Computed values

- Ir_Cu in Cu(110) (site depth 3.7 Å): rev-vdW-DF2 height of Ir above the clean surface's top atoms -3.73 Å, displacement of Ir from the lattice site 0.01 Å, distance from Ir to the nearest Cu 2.57 Å, Bader charge of Ir -0.56 e, largest displacement of a host atom 0.05 Å